1. A15 V3Ir in No. 223, Zr at the vanadium position, 1 in 24: r²SCAN lattice constant a 4.786 angstrom, average distance from the dopant site to its 14 nearest neighbors 2.837 angstrom, volume change per atom 1.910 %